Q: What does rev-vdW-DF2 give for HCO(ad) on a Ru(0001) slab preloaded with 2.5 acac ligands per nm² (1.59 nm² cell, acac: acetylacetonate) (remark: an adsorbed state may be short-lived)?
A: The nearest-neighbour C_ads–Ru_surf distance is 1.98 angstrom, the nearest-neighbour O_ads–Ru_surf distance is 2.17 angstrom, the adsorbate C–H bond length is 1.12 angstrom and the adsorbate C–O bond length is 1.28 angstrom.